{"formula": "InGa4P2As3", "sg": "R3m", "xc": "PBEsol", "transverse speed of sound in a polycrystal [km/s]": 2.892, "elastic Debye temperature [K]": 338.0}
{"formula": "Gd3 O1 Ti1", "sg": "P-4m2, No. 115", "xc": "PBEsol", "remark": "doubtful", "transverse speed of sound in a polycrystal [km/s]": 2.272, "elastic Debye temperature [K]": 270.9}
{"formula": "BeCdSSe", "sg": "Pmm2", "xc": "LDA", "transverse speed of sound in a polycrystal [km/s]": 2.523, "elastic Debye temperature [K]": 311.0}
{"formula": "Ba2EuCaMg2", "sg": "I4/mmm", "xc": "MACE-MPA-0 (machine-learned potential)", "remark": "not the ground state", "transverse speed of sound in a polycrystal [km/s]": 1.728, "elastic Debye temperature [K]": 164.4}
{"formula": "Mg2 O8 Os1 Ru1", "sg": "P2, No. 3", "xc": "MACE-MPA-0 (machine-learned potential)", "transverse speed of sound in a polycrystal [km/s]": 2.991, "elastic Debye temperature [K]": 444.9}
{"formula": "Al2 As1 In1 P2", "sg": "P3m1, No. 156", "xc": "HSE06", "transverse speed of sound in a polycrystal [km/s]": 3.394, "elastic Debye temperature [K]": 395.6}
{"formula": "Ga4 Hf1 Sb4 Sc1 Zr2", "sg": "Imm2, No. 44", "xc": "PET-OMAD-S (machine-learned potential)", "transverse speed of sound in a polycrystal [km/s]": 1.972, "elastic Debye temperature [K]": 238.8}
{"formula": "As3 H4 Sb1 Sr4", "sg": "Cm, No. 8", "xc": "PBEsol", "transverse speed of sound in a polycrystal [km/s]": 2.162, "elastic Debye temperature [K]": 253.9}
{"formula": "Ge1 Sn1 Zr4", "sg": "Imma, No. 74", "xc": "PET-OMat-S (machine-learned potential)", "transverse speed of sound in a polycrystal [km/s]": 2.311, "elastic Debye temperature [K]": 276.9}
{"formula": "Al4 As1 Sb3", "sg": "P-4m2, No. 115", "xc": "r2SCAN", "transverse speed of sound in a polycrystal [km/s]": 2.915, "elastic Debye temperature [K]": 318.4}
{"formula": "Hg2 Mg2 Se3 Te1", "sg": "Fmm2, No. 42", "xc": "PET-MAD-S 1.6 (machine-learned potential)", "transverse speed of sound in a polycrystal [km/s]": 1.562, "elastic Debye temperature [K]": 169.3}
{"formula": "Bi6 La2 Lu1 Y3", "sg": "C2/m, No. 12", "xc": "MACE-MPA-0 (machine-learned potential)", "transverse speed of sound in a polycrystal [km/s]": 1.889, "elastic Debye temperature [K]": 194.3}